Relaxed structures from a DFT study of a vacancy of Zn in ZnSe (F-43m)

They can include metastable forms and reference structures, such as a clean host or a free molecule. Learned potentials proposed many of the starting structures, and made any amorphous part.

A periodic cell (Se128Zn127), relaxed in r2SCAN:
255
Lattice="-11.3332 11.3332 11.3332 11.3332 -11.3332 11.3332 11.3332 11.3332 -11.3332" pbc="T T T"
Zn 11.331 8.502 -8.5
Se 9.917 7.083 -7.082
Se 9.912 12.749 -7.087
Zn 5.667 5.667 -5.667
Zn 11.335 5.666 -5.658
Zn 16.989 5.658 -5.653
Zn 8.498 8.501 -5.668
Zn 14.167 8.494 -5.661
Zn 8.49 14.166 -5.676
Se 4.251 9.918 -4.252
Se 9.917 9.916 -4.25
Se 7.08 12.749 -4.253
Se 9.927 4.246 -4.241
Se 4.251 4.25 -4.25
Se 15.58 4.251 -4.235
Se 7.086 7.082 -4.249
Se 12.754 7.078 -4.244
Zn 5.671 2.836 -2.831
Zn 16.942 2.787 -2.78
Zn 11.389 2.878 -2.78
Zn 14.115 5.617 -2.782
Zn 2.833 5.667 -2.834
Zn 8.511 5.665 -2.831
Zn 5.667 8.5 -2.834
Zn 11.335 8.492 -2.832
Zn 8.499 11.333 -2.835
Zn 5.664 14.169 -2.837
Zn 2.835 16.999 -2.837
Se 4.251 1.417 -1.417
Se 9.935 1.418 -1.415
Se 21.243 1.419 -1.415
Se 7.089 4.249 -1.416
Se 18.397 4.249 -1.415
Se 4.251 7.083 -1.417
Se 9.926 7.075 -1.413
Se 15.581 7.069 -1.417
Se 1.416 9.916 -1.418
Se 7.087 9.913 -1.416
Se 4.25 12.749 -1.418
Se 1.416 15.584 -1.418
Se 15.51 1.485 -1.347
Se 12.822 4.182 -1.348
Zn 5.672 0.003 0.001
Zn 22.661 0.003 -0.002
Zn 11.388 0.051 0.047
Zn 16.943 0.051 -0.046
Zn 2.833 2.834 0
Zn 8.525 2.834 0
Zn 19.807 2.834 -0.001
Zn 11.389 5.615 -0.047
Zn 16.943 5.616 0.048
Zn 5.671 5.665 -0.002
Zn 2.833 8.5 -0.001
Zn 8.508 8.493 0.001
Zn 14.167 8.478 -0.001
Zn 5.668 11.332 0
Zn 2.833 14.167 0
Zn -0.001 17.002 0
Se 12.822 1.484 1.348
Se 15.51 4.182 1.347
Se 4.251 -1.416 1.416
Se 9.925 -1.41 1.412
Se 15.581 -1.403 1.416
Se 21.246 -1.414 1.417
Se 1.415 1.417 1.416
Se 7.09 1.419 1.414
Se 18.398 1.419 1.414
Se 9.935 4.249 1.415
Se 4.251 4.251 1.416
Se 1.415 7.083 1.416
Se 7.087 7.081 1.417
Se 12.752 7.07 1.415
Se 4.251 9.916 1.417
Se 9.919 9.915 1.418
Se 1.416 12.749 1.417
Se 7.083 12.75 1.417
Se -1.416 15.584 1.417
Se 4.25 15.584 1.417
Se 1.416 18.418 1.417
Zn 5.668 -2.833 2.834
Zn 11.334 -2.825 2.832
Zn 16.99 -2.821 2.824
Zn 2.833 0 2.833
Zn 8.511 0.002 2.831
Zn 14.117 0.05 2.782
Zn 19.817 0.01 2.823
Zn -0.006 2.835 2.83
Zn 5.672 2.832 2.83
Zn 11.389 2.787 2.78
Zn 16.943 2.879 2.78
Zn 14.215 5.617 2.782
Zn 2.833 5.667 2.833
Zn 8.515 5.657 2.823
Zn -0.001 8.5 2.833
Zn 5.668 8.499 2.833
Zn 11.343 8.488 2.824
Zn -2.832 11.333 2.834
Zn 2.835 11.335 2.837
Zn 8.5 11.333 2.834
Zn 0.002 14.168 2.837
Zn 5.664 14.165 2.837
Zn -2.834 17.001 2.833
Zn 2.831 16.999 2.837
Se 9.917 -4.249 4.249
Se 15.584 -4.248 4.249
Se 7.086 -1.415 4.248
Se 12.754 -1.411 4.244
Se 18.414 -1.415 4.248
Se 4.251 1.417 4.248
Se 9.926 1.422 4.241
Se 15.581 1.417 4.234
Se 18.405 4.246 4.24
Se 1.415 4.25 4.248
Se 7.087 4.251 4.247
Se 12.752 4.251 4.234
Se -1.42 7.082 4.248
Se 9.919 7.083 4.248
Se 15.579 7.078 4.243
Se -4.25 9.916 4.25
Se 12.748 9.916 4.249
Se 4.251 -4.251 4.251
Se 1.417 -1.418 4.252
Se 4.25 7.086 4.252
Se 1.415 9.918 4.251
Se 7.082 9.917 4.251
Se -1.414 12.749 4.252
Se 4.248 12.751 4.254
Se 9.912 12.751 4.254
Se -4.245 15.583 4.254
Se 1.418 15.582 4.254
Zn 14.166 2.834 5.644
Zn 11.33 -5.666 5.668
Zn 8.498 -2.834 5.668
Zn 14.165 -2.828 5.66
Zn -0.002 0 5.664
Zn 5.668 0 5.666
Zn 11.335 0.001 5.657
Zn 16.989 0.009 5.653
Zn 2.833 2.833 5.665
Zn 8.509 2.833 5.658
Zn -0.001 5.667 5.666
Zn 5.669 5.666 5.664
Zn 11.343 5.658 5.653
Zn 16.997 5.666 5.657
Zn -2.832 8.501 5.668
Zn 2.832 8.506 5.672
Zn 8.501 8.499 5.665
Zn 14.165 8.494 5.66
Zn -5.665 11.334 5.668
Zn 0.01 11.342 5.679
Zn 5.664 11.335 5.675
Zn -2.824 14.166 5.675
Zn 2.834 14.167 5.689
Zn 8.49 14.168 5.675
Se 9.912 -7.082 7.086
Se 7.081 -4.251 7.084
Se 12.75 -4.248 7.081
Se 4.251 -1.417 7.084
Se 9.917 -1.416 7.081
Se 1.416 1.417 7.082
Se 7.087 1.418 7.079
Se 12.752 1.418 7.078
Se -1.421 4.249 7.078
Se 15.582 4.249 7.079
Se 4.251 4.25 7.081
Se 9.919 4.251 7.08
Se -4.251 7.083 7.081
Se 1.415 7.084 7.084
Se 7.083 7.084 7.083
Se 12.748 7.083 7.081
Se -1.415 9.918 7.084
Se 4.245 9.923 7.09
Se 9.913 9.918 7.084
Se -4.246 12.749 7.086
Se 1.419 12.75 7.098
Se 7.072 12.755 7.092
Zn 11.327 -8.501 8.502
Zn 8.483 -5.676 8.51
Zn 5.656 -2.846 8.508
Zn 11.331 -2.834 8.499
Zn 2.832 -0.003 8.5
Zn 8.499 -0.001 8.498
Zn 14.165 0.001 8.495
Zn -0.002 2.833 8.497
Zn 5.668 2.834 8.498
Zn 11.335 2.832 8.495
Zn -2.833 5.668 8.499
Zn 2.835 5.67 8.5
Zn 8.501 5.667 8.498
Zn -5.665 8.502 8.5
Zn 0.009 8.512 8.508
Zn 5.665 8.508 8.501
Zn 11.332 8.5 8.499
Zn -8.5 11.333 8.499
Zn -2.818 11.343 8.509
Zn 8.488 11.336 8.502
Zn 2.882 11.383 8.552
Se 12.748 -7.083 9.916
Se 9.912 -4.252 9.915
Se 1.418 -1.42 9.917
Se 7.081 -1.418 9.915
Se -1.417 1.417 9.915
Se 4.25 1.417 9.915
Se 9.917 1.417 9.915
Se -4.25 4.251 9.916
Se 1.416 4.251 9.915
Se 7.084 4.25 9.915
Se -7.083 7.085 9.916
Se -1.415 7.085 9.915
Se 4.249 7.087 9.917
Se 9.912 7.087 9.917
Se -9.918 9.918 9.916
Se -4.246 9.919 9.915
Se 1.418 9.93 9.916
Se 7.073 9.925 9.921
Zn 11.327 -5.668 11.334
Zn 8.491 -2.841 11.332
Zn 0.002 -0.003 11.331
Zn 5.665 -0.003 11.334
Zn 11.332 -0.001 11.332
Zn -2.833 2.834 11.333
Zn 2.833 2.833 11.333
Zn 8.5 2.833 11.333
Zn -5.666 5.668 11.333
Zn 0.002 5.67 11.335
Zn 5.665 5.67 11.331
Zn -8.5 8.501 11.333
Zn -2.825 8.507 11.334
Zn 2.833 8.521 11.332
Zn 8.491 8.508 11.334
Se 9.91 -7.085 12.747
Se 7.073 -4.257 12.745
Se 4.248 -1.42 12.748
Se 9.913 -1.42 12.749
Se 7.084 1.417 12.75
Se -4.247 7.086 12.749
Se 1.418 7.087 12.748
Se 1.416 1.417 12.751
Se -1.417 4.251 12.75
Se 4.251 4.251 12.751
Se 7.081 7.085 12.751
Zn 8.489 -5.668 14.164
Zn 5.665 -2.841 14.165
Zn 2.835 -0.003 14.165
Zn -0.002 2.834 14.168
Zn 5.668 2.833 14.168
Zn -2.835 5.667 14.168
Zn 2.831 5.671 14.165
Se 4.251 1.417 15.584
Se -4.253 4.252 15.585
Se 1.416 4.251 15.584
Zn -0.002 0 16.999
Zn 2.833 2.834 17
Se 4.25 -1.418 18.414
Se 1.415 1.417 18.417

A periodic cell (Se128Zn127), relaxed in HSE06:
255
Lattice="-11.4021 11.4021 11.4021 11.4021 -11.4021 11.4021 11.4021 11.4021 -11.4021" pbc="T T T"
Zn 11.287 8.606 -8.606
Se 9.967 7.126 -7.125
Se 9.916 12.773 -7.115
Zn 11.401 5.713 -5.713
Zn 17.103 5.694 -5.694
Zn 8.539 8.553 -5.717
Zn 8.51 14.237 -5.682
Se 4.286 4.281 -4.281
Se 9.985 4.283 -4.283
Se 15.663 4.28 -4.28
Se 7.126 7.13 -4.276
Se 12.827 7.143 -4.293
Se 4.264 9.971 -4.263
Se 9.978 9.985 -4.298
Se 7.099 12.822 -4.26
Se 4.262 15.703 -4.256
Zn 5.817 2.921 -2.921
Zn 11.409 2.859 -2.859
Zn 17.089 2.856 -2.856
Zn 8.579 5.73 -2.86
Zn 14.245 5.716 -2.862
Zn 11.404 8.566 -2.867
Zn 8.552 11.395 -2.858
Zn 2.839 5.667 -2.832
Zn 5.695 8.541 -2.847
Zn 2.846 11.399 -2.84
Zn 5.688 14.264 -2.838
Zn 2.849 17.113 -2.801
Se 4.493 1.475 -1.475
Se 9.993 1.429 -1.428
Se 15.664 1.429 -1.428
Se 21.423 1.353 -1.352
Se 1.428 4.217 -1.422
Se 7.174 4.31 -1.421
Se 12.828 4.287 -1.43
Se 18.503 4.281 -1.424
Se 4.268 7.111 -1.422
Se 9.992 7.147 -1.425
Se 1.419 9.975 -1.417
Se 7.123 9.973 -1.428
Se 4.272 12.828 -1.418
Se 9.963 12.828 -1.427
Se 1.417 15.678 -1.418
Zn 2.913 2.724 -0.108
Zn 19.941 2.753 -0.101
Zn 5.805 0 0
Zn 11.412 0 0
Zn 17.09 0 0
Zn 8.583 2.864 -0.001
Zn 14.25 2.858 -0.002
Zn 0.036 5.678 -0.016
Zn 5.679 5.67 -0.002
Zn 11.411 5.714 -0.003
Zn 17.084 5.701 -0.008
Zn 2.852 8.55 -0.006
Zn 8.54 8.544 0
Zn 5.705 11.402 0
Zn 11.39 11.402 0
Zn 2.852 14.255 0.006
Zn 8.54 14.26 0
Zn 0.036 17.126 0.016
Se 1.554 0.848 0.849
Se 9.993 -1.429 1.429
Se 15.663 -1.429 1.429
Se 21.423 -1.353 1.353
Se 7.178 1.442 1.442
Se 12.829 1.429 1.43
Se 18.506 1.424 1.425
Se 4.231 4.208 1.397
Se 9.994 4.291 1.433
Se 15.665 4.287 1.434
Se 1.417 7.127 1.419
Se 7.11 7.107 1.42
Se 12.827 7.14 1.432
Se 4.272 9.976 1.419
Se 9.963 9.976 1.427
Se 1.419 12.83 1.417
Se 7.123 12.831 1.428
Se 4.268 15.693 1.422
Se 1.428 18.587 1.423
Se 4.493 -1.476 1.476
Zn 2.913 -0.108 2.725
Zn 19.941 -0.102 2.754
Zn 5.697 2.838 2.838
Zn 17.094 2.843 2.843
Zn 2.849 5.691 2.802
Zn 8.546 5.699 2.849
Zn 5.688 8.54 2.838
Zn -0.012 8.551 2.847
Zn 2.846 11.405 2.84
Zn 0.002 14.27 2.836
Zn 5.695 14.263 2.847
Zn 2.839 17.137 2.832
Zn 5.817 -2.921 2.921
Zn 11.409 -2.859 2.859
Zn 17.089 -2.856 2.857
Zn 8.583 -0.002 2.864
Zn 14.25 -0.002 2.858
Zn 11.41 2.854 2.855
Zn 14.251 5.718 2.858
Zn 11.39 8.555 2.851
Zn 8.552 11.409 2.859
Zn -0.373 3.129 3.129
Se 1.428 -1.423 4.217
Se 4.231 1.397 4.209
Se 4.286 -4.281 4.281
Se 9.985 -4.283 4.283
Se 15.663 -4.28 4.281
Se 7.174 -1.421 4.311
Se 12.828 -1.43 4.287
Se 18.503 -1.425 4.281
Se 9.994 1.432 4.291
Se 15.665 1.434 4.287
Se 1.423 4.262 4.262
Se 7.118 4.267 4.267
Se 12.831 4.285 4.285
Se 18.515 4.278 4.279
Se -1.438 7.118 4.269
Se 4.262 7.102 4.257
Se 9.964 7.133 4.284
Se -4.292 9.982 4.295
Se 1.425 9.971 4.263
Se 7.099 9.982 4.26
Se -1.41 12.828 4.255
Se 4.264 12.833 4.264
Se 9.978 12.819 4.298
Se 1.425 15.695 4.26
Se 7.125 15.674 4.277
Zn 11.401 -5.713 5.714
Zn 17.103 -5.694 5.694
Zn 8.579 -2.86 5.73
Zn 14.245 -2.863 5.717
Zn 2.839 -2.832 5.667
Zn 0.036 -0.016 5.679
Zn 5.679 -0.002 5.67
Zn 11.411 -0.003 5.714
Zn 17.084 -0.008 5.701
Zn 2.849 2.801 5.692
Zn 8.546 2.849 5.699
Zn 14.251 2.858 5.718
Zn -5.706 5.709 5.71
Zn -0.011 5.712 5.713
Zn 5.696 5.693 5.693
Zn 11.391 5.69 5.69
Zn 2.849 8.544 5.684
Zn -2.856 8.553 5.703
Zn 8.511 8.567 5.683
Zn -5.723 11.404 5.733
Zn 0.009 11.405 5.689
Zn 5.682 11.41 5.701
Zn -2.823 14.262 5.672
Zn 2.843 14.265 5.686
Zn 8.539 14.251 5.718
Se 9.967 -7.126 7.126
Se 7.125 -4.277 7.131
Se 12.827 -4.293 7.143
Se 4.268 -1.422 7.111
Se 9.992 -1.426 7.148
Se 1.417 1.418 7.127
Se 7.11 1.42 7.108
Se 12.827 1.431 7.14
Se -1.438 4.269 7.118
Se 4.262 4.257 7.102
Se 9.964 4.284 7.134
Se -4.284 7.135 7.135
Se 1.429 7.117 7.118
Se 7.113 7.124 7.124
Se 12.825 7.14 7.141
Se -1.408 9.97 7.112
Se 4.263 9.968 7.116
Se 9.916 10.032 7.116
Se -4.228 12.823 7.092
Se 1.426 12.832 7.115
Se 7.101 12.827 7.121
Se -7.171 10.005 7.194
Zn 11.03 8.275 8.275
Zn 5.695 -2.847 8.541
Zn 2.852 -0.006 8.55
Zn 8.54 0 8.544
Zn 5.688 2.838 8.541
Zn 2.849 5.684 8.545
Zn 0.008 8.548 8.548
Zn -2.819 11.404 8.538
Zn 2.847 11.404 8.545
Zn 11.287 -8.606 8.607
Zn 8.539 -5.718 8.554
Zn 11.404 -2.868 8.567
Zn -0.012 2.847 8.551
Zn 11.39 2.851 8.555
Zn -2.856 5.703 8.553
Zn 8.511 5.682 8.568
Zn -5.705 8.564 8.564
Zn 5.692 8.56 8.56
Zn 8.538 11.504 8.649
Zn -8.488 11.51 8.677
Se 4.264 -4.263 9.971
Se 9.978 -4.298 9.985
Se 1.419 -1.417 9.975
Se 7.123 -1.428 9.973
Se 4.272 1.419 9.976
Se 9.963 1.427 9.976
Se -4.292 4.294 9.982
Se 1.425 4.262 9.971
Se 7.099 4.26 9.982
Se -1.408 7.111 9.97
Se 4.263 7.116 9.969
Se 9.916 7.115 10.032
Se -7.171 7.193 10.005
Se -4.224 9.96 9.96
Se 1.427 9.973 9.973
Se 7.104 9.978 9.978
Se -9.848 10.552 10.552
Zn 8.552 -2.858 11.395
Zn 2.846 -2.84 11.4
Zn 5.705 0 11.402
Zn 11.39 0 11.402
Zn 2.846 2.84 11.405
Zn 8.552 2.858 11.409
Zn -5.723 5.732 11.404
Zn 0.009 5.688 11.406
Zn 5.682 5.701 11.41
Zn -2.819 8.538 11.404
Zn 2.848 8.544 11.405
Zn 8.539 8.649 11.504
Zn -8.488 8.677 11.51
Se 9.916 -7.115 12.773
Se 7.099 -4.26 12.822
Se 4.272 -1.419 12.829
Se 9.963 -1.427 12.829
Se 1.419 1.417 12.83
Se 7.123 1.428 12.832
Se -1.41 4.255 12.828
Se 4.264 4.263 12.833
Se 9.978 4.298 12.819
Se -4.228 7.092 12.824
Se 1.426 7.115 12.832
Se 7.101 7.121 12.827
Zn 8.51 -5.682 14.237
Zn 5.688 -2.838 14.264
Zn 2.852 0.006 14.255
Zn 8.54 0 14.26
Zn 0.002 2.836 14.27
Zn 5.695 2.847 14.264
Zn -2.823 5.672 14.263
Zn 2.843 5.686 14.265
Zn 8.539 5.718 14.251
Se 4.262 -4.257 15.703
Se 1.417 -1.419 15.678
Se 4.268 1.422 15.694
Se 1.425 4.259 15.695
Se 7.125 4.277 15.674
Zn 2.849 -2.801 17.113
Zn 0.036 0.016 17.126
Zn 2.839 2.832 17.137
Se 1.428 1.423 18.587

A periodic cell (Se128Zn127, charge -1, net moment 1 μB), relaxed in r2SCAN:
255
Lattice="-11.3332 11.3332 11.3332 11.3332 -11.3332 11.3332 11.3332 11.3332 -11.3332" pbc="T T T"
Se 10.013 10.013 -9.978
Se 9.918 7.082 -7.082
Se 7.083 9.919 -7.083
Se 12.742 9.906 -7.094
Se 9.907 12.743 -7.094
Zn 5.661 5.662 -5.663
Zn 11.328 5.671 -5.671
Zn 16.994 5.67 -5.671
Zn 8.496 8.497 -5.679
Zn 14.154 8.507 -5.68
Zn 5.671 11.329 -5.672
Zn 11.332 11.332 -5.693
Zn 8.507 14.155 -5.68
Se 15.582 4.25 -4.25
Se 12.749 7.083 -4.25
Se 9.916 9.917 -4.257
Se 7.083 12.75 -4.251
Se 4.251 15.583 -4.251
Se 4.246 4.248 -4.248
Se 9.916 4.249 -4.248
Se 7.081 7.082 -4.249
Se 4.249 9.917 -4.249
Zn 11.332 2.833 -2.832
Zn 17.011 2.835 -2.836
Zn 8.495 5.664 -2.833
Zn 14.166 5.668 -2.836
Zn 5.664 8.496 -2.833
Zn 11.33 8.502 -2.84
Zn 2.833 11.333 -2.832
Zn 8.502 11.331 -2.84
Zn 5.669 14.167 -2.836
Zn 2.835 17.011 -2.835
Se 9.914 1.416 -1.415
Se 15.591 1.415 -1.415
Se 7.079 4.246 -1.417
Se 12.751 4.249 -1.415
Se 4.246 7.08 -1.416
Se 9.915 7.083 -1.417
Se 1.416 9.915 -1.415
Se 7.083 9.916 -1.417
Se 4.25 12.752 -1.416
Se 1.415 15.591 -1.416
Zn 19.882 2.775 -0.077
Zn 2.771 19.883 -0.077
Zn 11.334 0 0
Zn 17.033 0.004 0.003
Zn 2.785 2.787 0.004
Zn 8.495 2.832 0.004
Zn 14.175 2.831 -0.003
Zn 5.656 5.656 -0.002
Zn 11.335 5.668 0
Zn 2.832 8.496 0.004
Zn 8.498 8.498 0.002
Zn 0 11.334 0
Zn 5.667 11.335 0
Zn 2.831 14.175 -0.003
Zn 0.004 17.033 0.003
Se 9.914 -1.415 1.416
Se 15.592 -1.415 1.415
Se 1.378 1.379 1.381
Se 7.077 1.414 1.414
Se 12.753 1.417 1.417
Se 18.439 1.417 1.416
Se 4.233 4.233 1.409
Se 15.587 4.247 1.418
Se 9.916 4.251 1.419
Se 1.415 7.077 1.415
Se 7.078 7.077 1.419
Se 12.751 7.084 1.419
Se -1.415 9.915 1.416
Se 4.252 9.917 1.42
Se 9.915 9.915 1.421
Se 1.416 12.753 1.417
Se 7.083 12.751 1.419
Se -1.416 15.592 1.415
Se 4.247 15.587 1.418
Se 1.416 18.437 1.417
Zn 11.332 -2.831 2.833
Zn 17.011 -2.835 2.835
Zn 19.882 -0.073 2.776
Zn 2.787 0.005 2.789
Zn 8.495 0.004 2.832
Zn 14.176 -0.003 2.831
Zn 0.004 2.787 2.788
Zn 5.658 2.83 2.83
Zn 11.338 2.835 2.835
Zn 17.021 2.817 2.817
Zn 2.831 5.658 2.831
Zn 8.504 5.671 2.84
Zn 14.172 5.663 2.832
Zn 0.004 8.495 2.833
Zn 5.672 8.504 2.84
Zn 11.338 8.503 2.842
Zn -2.832 11.332 2.833
Zn 2.834 11.338 2.835
Zn 8.503 11.338 2.842
Zn -0.004 14.175 2.831
Zn 5.662 14.172 2.833
Zn -2.836 17.011 2.835
Zn 2.817 17.021 2.818
Zn -0.075 19.881 2.776
Se 4.247 -4.248 4.248
Se 9.916 -4.247 4.249
Se 7.079 -1.416 4.246
Se 12.751 -1.415 4.249
Se 4.235 1.41 4.235
Se 15.587 1.418 4.247
Se -4.248 4.248 4.248
Se 1.41 4.235 4.235
Se 7.08 4.25 4.25
Se -1.416 7.08 4.247
Se -4.248 9.917 4.249
Se 1.417 15.587 4.247
Se 15.583 -4.25 4.25
Se 9.917 1.419 4.251
Se 12.75 4.254 4.254
Se 4.251 7.079 4.25
Se 9.916 7.089 4.259
Se 1.419 9.916 4.252
Se 7.089 9.916 4.259
Se 4.254 12.75 4.255
Se -1.417 12.752 4.25
Se -4.252 15.583 4.25
Zn 11.328 -5.671 5.67
Zn 8.495 -2.832 5.664
Zn 14.166 -2.836 5.669
Zn 5.656 -0.002 5.657
Zn 11.335 0 5.668
Zn 2.831 2.831 5.659
Zn 8.503 2.839 5.671
Zn 14.172 2.832 5.664
Zn -5.662 5.662 5.662
Zn -0.001 5.656 5.657
Zn 5.676 5.675 5.675
Zn 11.342 5.68 5.68
Zn -2.833 8.496 5.664
Zn 2.84 8.503 5.672
Zn 8.522 8.522 5.695
Zn -0.001 11.335 5.667
Zn 5.68 11.341 5.68
Zn -2.838 14.167 5.669
Zn 2.831 14.171 5.664
Se 9.918 -7.082 7.081
Se 12.749 -4.251 7.083
Se 7.081 -4.248 7.081
Se 4.246 -1.416 7.081
Se 9.916 -1.417 7.083
Se 1.415 1.415 7.078
Se 7.078 1.419 7.078
Se 12.751 1.419 7.084
Se -1.416 4.247 7.081
Se 4.251 4.251 7.08
Se 9.916 4.258 7.088
Se -4.248 7.082 7.082
Se 1.419 7.078 7.079
Se 7.091 7.091 7.091
Se 12.747 7.097 7.097
Se -7.082 9.919 7.081
Se -1.417 9.916 7.084
Se 4.259 9.916 7.089
Se 9.926 9.926 7.115
Se 1.418 12.75 7.084
Se 7.098 12.746 7.097
Se -4.252 12.75 7.084
Zn 8.496 -5.678 8.496
Zn 14.153 -5.682 8.508
Zn 5.664 -2.833 8.496
Zn 11.33 -2.841 8.503
Zn 2.832 0.004 8.496
Zn 8.499 0.002 8.499
Zn 0.004 2.833 8.497
Zn 5.672 2.84 8.504
Zn 11.338 2.842 8.503
Zn -2.833 5.665 8.497
Zn 2.841 5.672 8.504
Zn 8.522 5.694 8.52
Zn -5.68 8.497 8.496
Zn 0.001 8.498 8.498
Zn 5.695 8.522 8.521
Zn -2.842 11.33 8.502
Zn 2.841 11.337 8.503
Zn -5.684 14.154 8.508
Zn 11.407 8.574 8.576
Zn 8.577 11.406 8.575
Se 7.082 -7.083 9.918
Se 12.74 -7.097 9.906
Se 9.916 -4.258 9.916
Se 4.249 -4.248 9.917
Se 1.416 -1.415 9.915
Se 7.084 -1.417 9.916
Se -1.416 1.416 9.916
Se 4.252 1.42 9.917
Se 9.916 1.42 9.916
Se -4.249 4.25 9.917
Se 1.42 4.253 9.917
Se 7.089 4.26 9.916
Se -7.084 7.083 9.919
Se -1.417 7.084 9.916
Se 4.259 7.089 9.916
Se 9.927 7.113 9.925
Se -4.258 9.917 9.916
Se 1.42 9.915 9.916
Se 7.115 9.927 9.926
Se -7.098 12.74 9.906
Se 10.016 -9.981 10.016
Se -9.982 10.017 10.014
Zn 5.671 -5.672 11.328
Zn 11.332 -5.694 11.332
Zn 2.834 -2.832 11.333
Zn 8.502 -2.841 11.33
Zn 0 0 11.335
Zn 5.668 -0.001 11.335
Zn -2.833 2.834 11.333
Zn 2.835 2.835 11.338
Zn 8.503 2.842 11.338
Zn -5.673 5.672 11.329
Zn -0.001 5.668 11.335
Zn 5.68 5.681 11.342
Zn -2.842 8.503 11.33
Zn 2.842 8.503 11.338
Zn -5.696 11.332 11.331
Zn 8.575 8.574 11.402
Se 9.907 -7.096 12.742
Se 7.084 -4.252 12.75
Se 4.254 4.255 12.75
Se -4.252 7.085 12.75
Se 1.418 7.085 12.75
Se 7.098 7.098 12.746
Se -7.098 9.907 12.741
Se 4.25 -1.416 12.752
Se 1.416 1.417 12.753
Se 7.084 1.419 12.751
Se -1.417 4.251 12.752
Zn 8.508 -5.682 14.154
Zn 5.67 -2.837 14.167
Zn 2.831 -0.004 14.176
Zn -0.004 2.831 14.175
Zn 5.662 2.832 14.172
Zn -2.838 5.669 14.167
Zn 2.831 5.664 14.171
Zn -5.684 8.508 14.154
Se 4.251 -4.251 15.582
Se 1.415 -1.416 15.592
Se -1.416 1.415 15.591
Se 4.246 1.418 15.587
Se 1.417 4.248 15.586
Se -4.252 4.251 15.583
Zn 2.836 -2.836 17.01
Zn 0.003 0.003 17.032
Zn 5.661 -0.004 17.003
Zn -2.836 2.835 17.01
Zn 2.815 2.818 17.02
Se 1.415 1.417 18.437
Zn 2.773 -0.077 19.878
Zn -0.08 2.774 19.88
